Simulation summary

magnesium at the coincidence-lattice interface between Ru(0001) and the N-terminated (000-1) face of wurtzite-structure AlN (Ru replaced by a solute atom 1.0 Å from the interface, coverage one solute per 0.76 nm², 4 and 3 surface cells matched, relative rotation 30°, AlN strained 0.5% and 0.5%) was studied in DFT-r2SCAN (remark: not checked against measurements; an idealized interface, with no sites tried inside the AlN), where its segregation energy from a substitutional site in bulk Ru (negative if bound) equals -1.09 eV.

Within DFT-r2SCAN, Zr at the Σ13 (31-40)[0001] symmetric tilt grain boundary in hcp Ru (substituting on the most open Ru site, one solute atom per 0.83 nm²) (remark: this method missed its lab check) is found to have a segregation energy from a substitutional site in bulk Ru (negative if bound) of -1.81 eV.

Within RPBE+D4, P solute at the Ru(0001)∥BLG coincidence-lattice interface (area per solute 0.82 nm², commensurate at 13:16 surface cells, twist angle of 13.9°, in-plane strains of -1% and -1% in the graphene) (remark: not checked against measurements; an idealized interface, with no sites tried inside the graphene; its dispersion energy is unsure; its electronic state is unsure) is found to have a segregation energy from a substitutional site in bulk Ru (negative if bound) (most stable site) of -1.71 eV.